Computed values

Q: What does PBE give for Bi2VSbO8 in P-1 (remark: doubtful: the cell and its end members may not have kept one structure)?
A: The mixing energy relative to BiSbO4 and BiVO4 in the C2/c structure is 8.789 meV atom⁻¹.